Formula & Case & Theory & Remark & Average bond length between N in the topmost layer and the host atoms [angstrom] \\
\hline
clean InP(110) & reaction N (adatom) + P (top layer) → N (top layer) + P (adatom) (incorporation of an adatom), 1.47 nm² cell & r2SCAN+rVV10 & includes a rearrangement of the surface & 2.08 \\